Simulation summary

vdW-DF3-opt1 run on TiCu2Sb [P4/mmm], As substituting for Sb, 1 in 8 (remark: doubtful: it includes the strain energy of another functional's geometry) finished: substitution energy = -0.4 eV
optB88-vdW run on TiWCoPt [Pmmm, #47], Ta-for-Ti substitution, site fraction 1/8 finished: mean density of states in a window of roughly ±0.4 eV centred on E_F = 0.862 states/eV per atom
DFT-PBEsol run on ordered Nb2CSi0.5Ge0.5(11-20) surface [P-6m2, #187], film thickness 6.4 Å finished: surface energy per unit area = 2.6 J/m2
DFT-HSE06 run on IrP2 [P21/c], (010) surface, 14.5 Å film finished: computed electronic band gap = 0.3 eV; vs lab value: bulk IrP2 (arsenopyrite, P21/c): optical gap 1.0 eV (powder, 295 K, approximate, diffuse reflectance)
DFT-r2SCAN run on AuAsTe(100) surface [C2/m, #12], film thickness 22.9 Å finished: mean density of states in a window of roughly ±0.2 eV centred on E_F = 0.189 states/eV per atom
DFT-HSE06 run on ordered Ga0.25Al0.75Sb [P3m1, #156], Cd-for-Ga substitution, site fraction 1/4 finished: computed largest energy gap near the Fermi level = 0.920 eV, computed electronic gap between occupied and empty levels = 0.000 eV
DFT-PBEsol run on TaFe2Pb3O9 [P-3m1, #164], neutral vacant O site (next to 2 Fe), 30 atoms per supercell finished: mean density of states in a window of roughly ±0.4 eV centred on E_F = 0.336 states/eV per atom, electron spin polarization in an energy window around E_F = -64.14 %, total spin moment m_s of the cell = 14.45 μB, largest atomic spin magnetic moment = 3.046 μB
DFT-r2SCAN run on ordered Cd0.2Hg0.2Zn0.6Te [R3m, #160] finished: cell length a = 4.441 Å, lattice constant c = 54.82 Å
r2SCAN+SOC run on ZrInSb2(010) surface [Amm2, #38], film thickness 7.9 Å finished: mean density of states in a window of roughly ±0.2 eV centred on E_F = 0.401 states/eV per atom
DFT-HSE06 run on YbAu2Si2, film with its surfaces parallel to the (100) planes, thickness ~11 Å, Ag replacing the outermost Au atoms finished: WF = 4.3 eV
DFT-PBEsol run on LaAgSb [P63/mmc, #194] finished: computed electronic gap between occupied and empty levels = 0.000 eV
DFT-r2SCAN run on Sc2Co3Pt [R-3m, #166], Zn-for-Co substitution, Zn doping level: 8.33% finished: mean density of states in a window of roughly ±0.4 eV centred on E_F = 0.661 states/eV per atom, electron spin polarization in an energy window around E_F = -32.59 %, total spin moment m_s of the cell = 11.41 μB, largest atomic spin magnetic moment = 1.539 μB
WC run on pyrite-type GeN2 [Pa-3], (110) surface, 5.0 Å film finished: WF = 5.0 eV
DFT-PBEsol run on Ni3AuO [Pm-3m, #221], Fe-for-Au substitution, site fraction 1/7 finished: mean density of states in a window of roughly ±0.4 eV centred on E_F = 1.088 states/eV per atom, electron spin polarization in an energy window around E_F = -24.62 %, total spin moment m_s of the cell = 6.705 μB, largest atomic spin magnetic moment = 3.222 μB
DFT-r2SCAN run on UO2F2 [R-3m, #166], two-dimensional crystal, layer count 1 finished: CBM depth below vacuum = 6.4 eV
DFT-PBEsol run on InGaP2 [P1], Fe substituting for Ga (site 1 of 2), 1 in 8 (remark: doubtful: the moment doesn't fit the electron count, so bands are partly filled on this k-mesh) finished: total spin moment m_s of the cell = 4.278 μB, largest atomic spin magnetic moment = 3.015 μB